{"compound": "Cu4La3P4O2", "space_group": "I4/mmm", "method": "r2SCAN meta-GGA", "mean on site force constant (La) [N/m]": 162, "mean on site force constant (Cu) [N/m]": 63, "mean on site force constant (P) [N/m]": 129, "mean on site force constant (O) [N/m]": 140}